Calculated properties

Q: What does HSE06 hybrid DFT give for Sr4Pd5Zn3 (space group P-6m2, hexagonal)?
A: The D(E) averaged from about 0.4 eV below to about 0.4 eV above EF is 0.313 states/eV per atom.

Task: estimate the r2SCAN meta-GGA result for the Hg_Ag defect in Ca2AgIn (space group Fm-3m, cubic) (1 of 8 replaced).
Answer: D(E) averaged from about 0.4 eV below to about 0.4 eV above EF 0.575 states/eV per atom

Task: estimate the TASK result for TiPdTe4 (space group P-3m1, trigonal).
Answer: D(E) averaged from about 0.4 eV below to about 0.4 eV above EF 0.517 states/eV per atom

Q: What does HSE12 give for the (110) surface of Co2P2O7 (cobalt(II) pyrophosphate) (space group C2/m, monoclinic) (film thickness 10.0 Å)?
A: The ionisation energy is 8.25 eV.

Q: What does PET-OMat-S (machine-learned potential) give for the neutral V_Te defect (site 3 of 3) in Mg2Cd2SeTe3 (space group R3m, rhombohedral) (32-atom host supercell, chemical potentials taken from the elemental phases)?
A: The E_f is 2.55 eV.

Task: estimate the HSE06 hybrid DFT result for a (100)-oriented slab of Sc2Zn2Sn (~10 Å thick, indexed on the ordered crystal's axes, outermost Sc replaced by Y).
Answer: D(E) averaged from about 0.2 eV below to about 0.2 eV above EF 0.489 states/eV per atom

Q: What does HSE06 hybrid DFT give for the (11-20) surface of Sr2PdAl (space group R3m, rhombohedral) (film thickness 17.4 Å)?
A: The WF is 2.90 eV.

Task: estimate the MS-B86bl result for the (100) surface of BaIrRhB2 (space group I-4m2, tetragonal) (film thickness 5.8 Å).
Answer: D(E) averaged from about 0.2 eV below to about 0.2 eV above EF 0.461 states/eV per atom

Task: estimate the DFT (PBEsol) result for the (001) surface of YNi4As2 (space group P42/mnm, tetragonal) (film thickness 3.7 Å).
Answer: specific surface energy 1.66 J/m^2

Q: What does TM give for the Mg_Ge defect in α-germanium monotelluride (space group R3m, rhombohedral) (1 of 16 replaced) (remark: doubtful: it includes the strain energy of another functional's geometry)?
A: The ΔE_sub is -1.49 eV.

Task: estimate the DFT-LDA result for the (111) surface of AuGa2 (space group Fm-3m) (7.0 Å film).
Answer: D(E) averaged from about 0.2 eV below to about 0.2 eV above EF 0.427 states/eV per atom

Q: What does HSE06 hybrid DFT give for a neutral La-on-Y antisite (site 4 of 5) in LaY14Zr (space group P4/mmm) (32-atom cell, from the pure elements) (remark: doubtful: it includes the strain energy of another functional's geometry)?
A: The E_f is -0.01 eV.

Task: estimate the DFT (PBEsol) result for HfCo2B2 (space group I4/mmm, tetragonal).
Answer: D(E) averaged from about 0.4 eV below to about 0.4 eV above EF 0.465 states/eV per atom

Q: What does DFT (PBEsol) give for Ca3IrO6 (space group R-3, rhombohedral)?
A: The cell volume per atom is 13.6 A^3/atom.

When Ru (hcp, P63/mmc) is measured, the work function is 4.7 eV.
Task: estimate the r2SCAN meta-GGA result for the (11-20) surface of Ru (ruthenium metal) (space group R-3m, rhombohedral) (film thickness 4.0 Å).
Answer: WF 4.34 eV

Q: What does DFT (PBEsol) give for the Bi_Ca defect in CaWO4 (calcium tungsten oxide) (space group I41/a, tetragonal) (with 12.5% bismuth)?
A: The total spin moment ms of the cell is 1 Bohr magnetons and the maximum atom-resolved spin moment is 0.137 Bohr magnetons.

Task: estimate the HSE06 hybrid DFT result for the (010) surface of SnSiGe2 (space group Pmc21, orthorhombic) (21.3 Å film with H-terminated surfaces) (remark: doubtful: it includes the strain energy of another functional's geometry).
Answer: surface energy γ relative to the bulk crystal and gas-phase H2 0.341 J/m^2

Q: What does r2SCAN meta-GGA give for the (110) surface of Sc5Al3 (space group P4/mmm) (6.6 Å film)?
A: The WF is 3.44 eV.

Task: estimate the SCAN+rVV10 result for the (110) surface of NbPd2 (space group I4/mmm, tetragonal) (film thickness 7.1 Å) (remark: doubtful: it includes the strain energy of another functional's geometry).
Answer: specific surface energy 2.10 J/m^2

Task: estimate the r2SCAN meta-GGA result for the (010) surface of CrRu5 (space group Cm, monoclinic) (film thickness 5.3 Å).
Answer: specific surface energy 3.37 J/m^2

Task: estimate the DFT-LDA result for Zn2HfSiO6 (space group R3).
Answer: electron effective mass 0.36 m0

Task: estimate the rev-vdW-DF2 result for the (001) surface of TaW3Si8 (space group C2/m) (11.9 Å film) (remark: doubtful: it includes the strain energy of another functional's geometry).
Answer: specific surface energy 2.57 J/m^2

Q: What does mBEEF give for the Sb_Si defect in ZnSiO3 (zinc metasilicate) (space group Ibam, orthorhombic) (1 of 8 replaced) (remark: doubtful: it includes the strain energy of another functional's geometry)?
A: The ΔE_sub is 6.21 eV.

Task: estimate the HSE06 hybrid DFT result for AgAlO2 (space group Pna21).
Answer: heat of formation -1.98 eV/atom